First-principles data

With PBEsol, we obtain for the (110) chalcopyrite cadmium silicon arsenide surface (space group I-42d) (6.3 Å thick film) an E_vac − E_VBM of 5.1 eV.
With PBE, we obtain for the (11-20) rhombohedral germanium telluride surface (12.7 Å thick film) an E_vac − E_VBM of 4.8 eV.
Calculations on a sheet of WMoO6 (space group Pm) (1 layer) with rVV10 yield an energy of cleavage of 0.4 J/m^2.
With r²SCAN, we obtain for the (100) LaZnSbO surface (space group P4/nmm) (6.3 Å thick film) a surface energy of 0.8 J/m^2.
Calculations on Pd2Pt4Ge3 (space group Amm2) with LDA yield an average nearest-neighbor distance around Pt (CN = 4) of 2.615 Å.
Calculations on the neutral point defect Ga_Sb (site 1 of 2) in Ga3AsSb2 (space group P3m1) (24-atom cell, chemical potentials of the pure elements) with PBE yield a formation enthalpy of 0.9 eV.
With EAM (force field), we obtain for Ta4Cu3PtAl8 (space group Immm) (remark: doubtful: it relaxed to a cell whose proportions differ from the given one's by over 8%) an ω_max(Γ) of the simulation cell of 329.3 cm^-1.
With r2SCAN+rVV10, we obtain for a 2D sheet of bismuth telluride (space group R-3m) (1 ML) (remark: doubtful: it includes the strain energy of another functional's geometry) an E_f of -0.2 eV/atom.